crystal; symmetry; functional; remark; effective mass of electrons [m_0]
NaAlS2; R-3m; r2SCAN meta-GGA; -; 0.28
CsRb2Au3Sb2; R-3m; SCAN; doubtful; 0.35
MgBe2Zn2Se5; R3m; DFT (PBEsol); -; 0.16
Pb6MgSe7; I4/mmm; r2SCAN meta-GGA; -; 0.26
Cd3MgSe3Te; P3m1; r2SCAN meta-GGA; -; 0.12
Y2TeH4; R-3m; vdW-DF-cx; doubtful; 0.59
Hf2NbIrO8; Cmm2; r2SCAN meta-GGA; doubtful; 0.71
Sr3PbSe4; Pmmm; DFT (PBEsol); -; 0.20
CaAl2SnO6; R3; DFT (PBEsol); -; 0.38
Ga4SnAs2Se; I-42m; HSE06 hybrid DFT; -; 0.05
B8As7P; P3m1; DFT (PBEsol); -; 0.31
Sr2MgCrO6; I4/m; WC; doubtful; 0.89
Ba4CaSe5; R-3m; r2SCAN meta-GGA; -; 0.42
TiSi2C3; P3m1; DFT-LDA; doubtful; 1.01
Cu2ZnHfS4; I-42m; DFT-LDA; doubtful; 0.65
Rb2NaTa3O9; P-3m1; DFT (PBEsol); -; 0.39
Pb5SnTe6; C2/m; r2SCAN meta-GGA; doubtful; 0.15
Au2InAlS2Se2; P1; HISS; -; 0.62
MgSiO3; C2/m; DFT-LDA; -; 0.43
Be2Ge2P3Sb; C2; r2SCAN meta-GGA; -; 0.34
Cd4SSe2Te; Amm2; MS0; -; 0.09
HfZrTiS6; P312; HSE06+D3(BJ); -; 0.59
BaP2O6; P-31m; HSE06 hybrid DFT; -; 0.62
BaPbHgO2Br2; Cm; DFT (PBEsol); -; 0.69
SrCaPCl; P3m1; mTASK; -; 0.73
Fr3Cs3H2F4; C2/m; r²SCAN+D3(BJ)-ATM; -; 0.44
TaInF6; Fm-3m; HSE06 hybrid DFT; -; 2.51
CsK2Ag3C6; C2/m; r²SCAN+rVV10; doubtful; 0.73
Mg3O2Se; Immm; HLE17; -; 0.28
Cu2NiSiO4; P2/m; PBEsol+U; -; 0.61
TlInS2 (thallium indium disulfide); R3m; DFT-LDA; -; 0.24
La4Ga4O4Se3S5; Pm; HSE06 hybrid DFT; -; 0.56